DFT results

Formula & Case & Functional & Result \\
\hline
the fifth transition state in the aqueous cleavage of the Si-P bond of SiF3-PH2 (a cluster model of phosphorus-doped silicon) by water & 3 further explicit waters, in pure water, associative path; at this point: Si-P breaks and H transfer & B3LYP-D4/C-PCM & Si-P distance (bond to the leaving group) 2.908 Å; magnitude of the imaginary frequency 112 cm-1 \\
intermediate in the aqueous cleavage of the Si-P bond of SiH2(OH)-PH2 (a cluster model of phosphorus-doped silicon) by HF2⁻ with NH4⁺ & 3 further explicit waters, etchant at 1 mol/L, its parts already together, associative path; at this point: adduct & B3LYP-D4/C-PCM & Si-P distance (bond to the leaving group) 2.292 Å; Si-F distance (new bond) 1.858 Å; angle between the new bond and the bond to the leaving group 86 degrees \\
second transition state in the aqueous cleavage of the Si-P bond of SiF3-PH2 (a cluster model of phosphorus-doped silicon) by water & 3 further explicit waters, in pure water, associative path; at this point: H transfer & B3LYP-D4/C-PCM & Si-P distance (bond to the leaving group) 2.263 Å; magnitude of the imaginary frequency 481 cm-1 \\